Computed values

| Crystal | Space group | System | Functional | Remark | Formation energy [eV] |
|---|---|---|---|---|---|
| GeGa4Se7 | Pc | neutral Ga vacancy (site 1 of 4), 48-atom cell, from the pure elements | HSE06 | doubtful: it includes the strain energy of another functional's geometry | 3.40 |
| W5Mo3 | R32 | neutral Mo vacancy, 32-atom cell, W-rich | PBEsol | - | 4.01 |
| Pd₁₂Ag₃Cu | P4/mmm | neutral silver-on-palladium antisite defect (Ag_Pd) (site 5 of 5), 32-atom cell, μ_i = μ_i(pure element) | PBEsol | - | -0.05 |
| Y5ScSb6 | C2/m | neutral Y vacancy (site 1 of 3), 36-atom cell, from the pure elements | PET-MAD-S 1.6 (machine-learned potential) | - | 4.39 |
| Sc₅Sn₂Sb | I4/mcm | neutral scandium vacancy (V_Sc) (11-fold site), 32-atom cell, μ_i = μ_i(pure element) | PBEsol | - | 1.60 |
| Sr2PtAuN | P4/mmm | neutral Au interstitial, 30-atom cell, from the pure elements | HSE06 | doubtful: it includes the strain energy of another functional's geometry | 1.39 |
| Y5SnTe4 | I4/m | neutral Y-on-Te antisite, 30-atom cell, from the pure elements | WC | doubtful: it includes the strain energy of another functional's geometry | 5.25 |
| CeMo₂CSi₂ | P4/mmm | neutral cerium vacancy (V_Ce), 24-atom cell, μ_i = μ_i(pure element) | PBEsol | - | 5.08 |
| GaAlBi2 | R3m | neutral H interstitial, 28-atom cell, from the pure elements | r2SCAN | doubtful | 1.22 |
| Cd₂Zn₅S₆Se | R3m | neutral selenium-on-zinc antisite defect (Se_Zn) (site 1 of 5), 42-atom cell, μ_i = μ_i(pure element) | PET-OMat-S+D3(BJ) (machine-learned potential) | - | 3.34 |
| YHfNi₂Al₄ | Amm2 | neutral aluminum-on-nickel antisite defect (Al_Ni) (next to 6 Al and 3 Hf), 32-atom cell, μ_i = μ_i(pure element) | HSE06 | doubtful: it includes the strain energy of another functional's geometry | 1.84 |
| Ba₂AgZn₃In₄ | P4̄m2 | neutral hydrogen interstitial (Hᵢ), 30-atom cell, μ_i = μ_i(pure element) | r2SCAN | - | -0.03 |
| Ti₅Ru₆Sb | Immm | neutral ruthenium vacancy (V_Ru) (next to 6 Ru, 2 Sb and 6 Ti), 24-atom cell, μ_i = μ_i(pure element) | r²SCAN+SOC | doubtful: it includes the strain energy of another functional's geometry | 1.40 |
| K2IrF6 | P-3m1 | neutral F vacancy, 27-atom cell, from the pure elements | GAM | doubtful: it includes the strain energy of another functional's geometry | 3.49 |
| BaMgZn₂Al₂ | P3̄m1 | neutral aluminum vacancy (V_Al), 24-atom cell, μ_i = μ_i(pure element) | SevenNet-0 (machine-learned potential) | - | 0.68 |
| Sc3Pd2NiSn3 | P-62m | neutral Sc vacancy, 27-atom cell, from the pure elements | PBEsol | - | 2.81 |
| TaWSSe₃ | P3̄m1 | neutral sulfur vacancy (V_S), 36-atom cell, μ_i = μ_i(pure element) | rVV10 | - | 3.74 |
| CaRu₂BGe₂ | P4/mmm | neutral calcium-on-ruthenium antisite defect (Ca_Ru), 24-atom cell, μ_i = μ_i(pure element) | SCAN | doubtful: it includes the strain energy of another functional's geometry | 2.87 |
| Ti₂TaMo₆ | C2/m | neutral titanium vacancy (V_Ti), 27-atom cell, μ_i = μ_i(pure element) | PBEsol | - | 3.30 |
| Cu₂ZnI₄ | P4̄2m | neutral native copper interstitial (Cuᵢ), 28-atom cell, μ_i = μ_i(pure element) | PBEsol | - | 2.16 |
| Ga5N2As3 | C2 | neutral N vacancy, 30-atom cell, from the pure elements | r²SCAN+D3(BJ) | - | 2.43 |
| Rb₂CaCl₂I₂ | I4/mmm | neutral chlorine vacancy (V_Cl), 35-atom cell, μ_i = μ_i(pure element) | r2SCAN | - | 4.84 |
| ordered Cd₀.₆Zn₀.₄Se₀.₈Te₀.₂ | Imm2 | neutral tellurium-on-cadmium antisite defect (Te_Cd) (next to 2 Se and 2 Te), 30-atom cell, μ_i = μ_i(pure element) | r2SCAN | - | 2.68 |
| La2ZnSi | P21/m | neutral Zn-on-La antisite (next to 4 Si and 3 Zn), 32-atom cell, from the pure elements | HSE06 | doubtful: it includes the strain energy of another functional's geometry | 2.04 |
| HfZr2 | P6/mmm | neutral Zr vacancy, 36-atom cell, Zr-rich | r²SCAN+SOC | doubtful: it includes the strain energy of another functional's geometry | 2.15 |
| SrCaSi | P31m | neutral calcium-on-strontium antisite defect (Ca_Sr), 27-atom cell, μ_i = μ_i(pure element) | PET-OMat-S (machine-learned potential) | - | 0.03 |
| Y2IrPt3Al4 | P-4m2 | neutral Al vacancy (site 2 of 3), 40-atom cell, from the pure elements | PET-OMAD-S (machine-learned potential) | - | 2.45 |
| ordered La₃SnTe₁.₅S₀.₅ | P1̄ | neutral lanthanum vacancy (V_La) (next to 3 Sn and 3 Te), 36-atom cell, μ_i = μ_i(pure element) | r²SCAN+rVV10 | doubtful: it includes the strain energy of another functional's geometry | 4.09 |
| HfMoN₂ | P6̄m2 | neutral boron interstitial (Bᵢ), 32-atom cell, μ_i = μ_i(pure element) | r²SCAN-L | doubtful: it includes the strain energy of another functional's geometry | 1.17 |
| WMo2VSe8 | Pmm2 | neutral Mo interstitial, 24-atom cell, from the pure elements | MACE-MPA-0 (machine-learned potential) | doubtful: it includes the strain energy of another functional's geometry | 2.14 |
| Zr₆FeZn | C2/m | neutral zinc-on-zirconium antisite defect (Zn_Zr) (13-fold site), 32-atom cell, μ_i = μ_i(pure element) | PBEsol | - | 0.25 |
| Ba₂PI | R3̄m | neutral barium vacancy (V_Ba), 28-atom cell, μ_i = μ_i(pure element) | PBEsol | - | 4.69 |